DFT results

| formula | case | theory | remark | F-Mg distance at the transition state (a bond that the reaction forms) [Å] | S-O distance at the transition state (a bond that the reaction forms) [Å] | S-F distance at the transition state (a bond that the reaction breaks) [Å] | lower bound on the transition state's imaginary frequency [cm-1] |
|---|---|---|---|---|---|---|---|
| MgO(100) at zero adsorbate coverage | ligand transfer O* + SOF2 → O-SOF* + F*, which hands F to a top Mg atom (originally bonded to 5 O), 1.41 nm² cell | r2SCAN+rVV10 | other bonds change too; the saddle may be that of another motion | 1.96 | 1.47 | 4.41 | 76 |